Simulation summary

According to DFT-r2SCAN, Zr2Ta2C3 (space group C2/m) has a density of 10.09 g/cm³, a formation energy with respect to competing phases of 7 meV/atom, an energy of cohesion of 8.03 eV/atom and a DOS at E$_F$ of 0.29 per eV per atom.

At the r²SCAN+rVV10 level, Ga$_2$GeTe (space group P-4m2, No. 115) shows a density of 5.40 g/cm³, a formation energy with respect to competing phases of 10 meV/atom and an energy of cohesion of 3.37 eV/atom.

According to DFT-r2SCAN, LiHfGe2 (space group P4/nmm) has a density of 8.15 g/cm³, a formation energy with respect to competing phases of 71 meV/atom, an energy of cohesion of 4.35 eV/atom and a DOS at E$_F$ of 0.43 per eV per atom.

According to r²SCAN+rVV10, Ag$_2$HgSiSe$_4$ (space group I-42m, No. 121) has a density of 6.21 g/cm³, a formation energy with respect to competing phases of 29 meV/atom and an energy of cohesion of 3.13 eV/atom.

Experimentally, Si2ON2 (Cmc21) has a density of 2.84 g/cm³ (sinoite, calculated from X-ray cell). According to DFT-r2SCAN, sinoite (Si$_2$ON$_2$) has a density of 2.80 g/cm³, a formation energy with respect to competing phases of -26 meV/atom and an energy of cohesion of 6.18 eV/atom.

At the DFT-r2SCAN level, CuIr$_2$Te$_4$ (space group Fd-3m, No. 227) shows a density of 9.40 g/cm³, a formation energy with respect to competing phases of 7 meV/atom, an energy of cohesion of 4.18 eV/atom and a DOS at E$_F$ of 0.59 per eV per atom.

At the DFT-r2SCAN level, Cd$_2$MnTe$_3$ (space group P3m1, No. 156) shows a density of 5.40 g/cm³, a formation energy with respect to competing phases of 12 meV/atom and an energy of cohesion of 2.60 eV/atom.

According to DFT-r2SCAN, CuHg2AlS4 (space group I-42m) has a density of 5.88 g/cm³ and an energy of cohesion of 3.10 eV/atom.

At the DFT (LDA) level, AsTeS$_3$ (space group P2$_1$/m, No. 11) shows a density of 4.61 g/cm³, a formation energy with respect to competing phases of 68 meV/atom and a DOS at E$_F$ of 0.22 per eV per atom.

Experiment gives K3Nd(PO4)2 (P21/m) a density of 3.75 g/cm³ (monoclinic, from lattice constants). At the r²SCAN+rVV10 level, K$_3$Nd(PO$_4$)$_2$ (space group P2$_1$/m, No. 11) shows a density of 3.81 g/cm³ and a formation energy with respect to competing phases of -48 meV/atom.

According to r²SCAN+rVV10, Th4OsBi3 (space group P2/c) has a density of 11.26 g/cm³, a formation energy with respect to competing phases of -19 meV/atom, an energy of cohesion of 5.90 eV/atom and a DOS at E$_F$ of 0.75 per eV per atom.

At the r²SCAN+U+rVV10 level, Cr2Si2O7 (space group C2/m) shows a density of 3.95 g/cm³.

At the DFT-r2SCAN level, HfZrNiP (space group P2$_1$/m, No. 11) shows a density of 9.09 g/cm³, a formation energy with respect to competing phases of -12 meV/atom and a DOS at E$_F$ of 0.45 per eV per atom.

At the r²SCAN+rVV10 level, Sr$_3$Ge$_2$O$_7$ (space group I4/mmm, No. 139) shows a density of 5.97 g/cm³, a formation energy with respect to competing phases of 41 meV/atom and an energy of cohesion of 5.46 eV/atom.

At the DFT-r2SCAN level, Y$_4$GeS$_3$ (space group Pm-3m, No. 221) shows a density of 4.89 g/cm³, a formation energy with respect to competing phases of 9 meV/atom, an energy of cohesion of 5.68 eV/atom and a DOS at E$_F$ of 0.30 per eV per atom.

At the DFT-r2SCAN level, perovskite HoCoO$_3$ shows a density of 8.95 g/cm³ and a formation energy with respect to competing phases of -22 meV/atom.

According to DFT-r2SCAN, Rb$_2$LiTbCl$_6$ (space group Fm-3m, No. 225) has a density of 3.28 g/cm³ and a formation energy with respect to competing phases of 4 meV/atom.

At the r²SCAN+U level, ScCrAsO6 (space group Cc) shows a density of 4.78 g/cm³ and a formation energy with respect to competing phases of 62 meV/atom.

According to DFT-r2SCAN, TiWAu (space group P4/nmm, No. 129) has a density of 14.57 g/cm³, a formation energy with respect to competing phases of 20 meV/atom, an energy of cohesion of 5.66 eV/atom and a DOS at E$_F$ of 0.45 per eV per atom.

At the DFT-r2SCAN level, BiRhO3 (space group Pnma) shows a density of 9.82 g/cm³, a formation energy with respect to competing phases of 26 meV/atom and an energy of cohesion of 4.32 eV/atom.

At the DFT (LDA) level, Heusler Pd$_2$HfIn shows a density of 12.56 g/cm³, a formation energy with respect to competing phases of -15 meV/atom and a DOS at E$_F$ of 0.57 per eV per atom.

According to DFT-PBEsol, Heusler ScNi$_2$Al has a density of 5.88 g/cm³, a formation energy with respect to competing phases of -6 meV/atom and a DOS at E$_F$ of 0.56 per eV per atom.

According to r²SCAN+D4, Ti$_3$Se$_2$S$_4$ (space group C2/m, No. 12) has a density of 3.86 g/cm³, a formation energy with respect to competing phases of 4 meV/atom and a DOS at E$_F$ of 0.04 per eV per atom.

According to DFT-r2SCAN, Ti4In2CO (space group P-3m1) has a density of 6.35 g/cm³, a formation energy with respect to competing phases of 56 meV/atom, an energy of cohesion of 5.36 eV/atom and a DOS at E$_F$ of 0.44 per eV per atom.

At the DFT-r2SCAN level, Hf(SO$_4$)$_2$ (space group Pnma, No. 62) shows a density of 4.82 g/cm³, a formation energy with respect to competing phases of -108 meV/atom and an energy of cohesion of 5.24 eV/atom.

At the r²SCAN+rVV10 level, SrLaTe$_2$ (space group P-3m1, No. 164) shows a density of 5.68 g/cm³, a formation energy with respect to competing phases of 12 meV/atom, an energy of cohesion of 4.72 eV/atom and a DOS at E$_F$ of 0.39 per eV per atom.

At the DFT-r2SCAN level, Sr3Sn2O7 (space group Cmcm) shows a density of 5.97 g/cm³, a formation energy with respect to competing phases of 1 meV/atom and an energy of cohesion of 5.22 eV/atom.

According to DFT-r2SCAN, Hf$_2$TiC$_3$ (space group P-3m1, No. 164) has a density of 10.38 g/cm³, a formation energy with respect to competing phases of 39 meV/atom and a DOS at E$_F$ of 0.12 per eV per atom.

At the DFT-r2SCAN level, SrAgAs (space group P63/mmc) shows a density of 6.02 g/cm³ and a formation energy with respect to competing phases of -64 meV/atom.

Measurements on CaGe2O5 (phase not stated) find a density of 4.86 g/cm³. At the DFT-r2SCAN level, CaGe2O5 (space group Pbam) shows a density of 5.08 g/cm³, a formation energy with respect to competing phases of -12 meV/atom and an energy of cohesion of 5.29 eV/atom.

According to DFT-r2SCAN, Ca$_2$AlTaO$_6$ (space group P2$_1$/c, No. 14) has a density of 5.76 g/cm³, a formation energy with respect to competing phases of -31 meV/atom and an energy of cohesion of 6.64 eV/atom.

At the DFT-r2SCAN level, YBiO$_3$ (space group R3c, No. 161) shows a density of 7.23 g/cm³, a formation energy with respect to competing phases of 65 meV/atom and an energy of cohesion of 5.52 eV/atom.